Computed values

When Fe_Ga-Li_Ga in hexagonal gallium(III) nitride (charge -2, spin 5/2, about Cs symmetry, nucleus: Fe with 4 N at 1.88 to 2.02 Å, part of the defect and with the most spin) is calculated with HSE06 (remark: transition-metal guests' couplings missed their lab check; the orbital term is left out, and may be large), the principal ⁵⁷Fe hyperfine value (smallest in size) is -13.6 MHz, the principal ⁵⁷Fe hyperfine value (middle in size) is -14.0 MHz, the principal ⁵⁷Fe hyperfine value (largest in size) is -14.4 MHz and the core-polarization part of the isotropic ⁵⁷Fe hyperfine coupling is -27.1 MHz.